compound & space group & case & functional & surface formation energy [J/m²] \\
\hline
YAM (Al$_{2}$Y$_{4}$O$_{9}$) & - & (011) facet, terminated by half a layer of O, with half a layer of O and Al beneath & r2SCAN & 1.37 \\
antifluorite Li$_{2}$Se(331) & - & Li-terminated, with Se beneath & r2SCAN & 0.45 \\
Ba4LaO5 & I4 & (110) surface, ending in Ba over O & r2SCAN & 0.53 \\
FePtSbO6 & P-31c & (10-10) surface, ending in half a plane of Fe2O4 over PtSbO4 & r²SCAN+U & 1.85 \\
GeVTe$_{6}$(20$\bar{1}$) & C2/m & Te-terminated, with Te and Te beneath & r²SCAN+rVV10 & 0.19 \\
MnBaS$_{2}$(010) & Cmcm & S-terminated, with Ba beneath & r²SCAN+rVV10 & 0.78 \\
PdMnSi(20$\bar{2}$1) & P$\bar{6}$2m & terminated by half a layer of Pd, with MnSi, pattern: 1 of 2 that end so beneath & r2SCAN & 1.51 \\
AgIrTi$_{4}$(001) & P4/mmm & terminated by half a layer of Ag, with Ti beneath & r2SCAN & 1.53 \\
GdOBr(001) & P4/nmm & Br-terminated, with Gd beneath & r²SCAN+rVV10 & 0.16 \\
RhScO$_{3}$(10$\bar{1}$) & P2$_{1}$/c & terminated by half a layer of O, with Sc beneath & r2SCAN & 2.07 \\
AlBiF$_{6}$(01$\bar{1}$2) & R$\bar{3}$ & F-terminated, with 2 F beneath & r2SCAN & 0.43 \\
Na$_{2}$BaMgP$_{2}$O$_{8}$(01$\bar{1}$2) & P$\bar{3}$ & O-terminated, with NaO beneath & r2SCAN & 0.76 \\
BaZnTe2O7(010) surface & Ama2 & top layer Ba, then 2 O & r2SCAN & 0.54 \\
Ga2SbP & I-42d & (001) surface, ending in half a plane of Ga over SbP & r2SCAN & 0.92 \\
MgGe2O5 & P-1 & (001) surface, ending in half a plane of GeO2 over O & r2SCAN & 1.41 \\
TiVO4 & P21/c & (10-1) surface, ending in 2 O over TiV & r²SCAN+U & 0.93 \\